Cl at the Σ5 (001) twist GB in fcc Rh, 0.72 nm² per solute atom by RPBE (remark: the same calculation in r2SCAN missed its lab check) -> minimum segregation energy over all sites, relative to a substitutional site in bulk Rh (negative if bound) -1.39 eV
Ru segregant at the coincidence interface between Rh(111) and β-Si₃N₄(0001), 1 solute per 1.56 nm², 25:3 surface unit cell match, twist angle 30°, Si₃N₄ strain 2% and 2% by RPBE (remark: not checked against measurements; an idealized interface, with no sites tried inside the Si3N4) -> minimum segregation energy over all sites, relative to a substitutional site in bulk Rh (negative if bound) -0.06 eV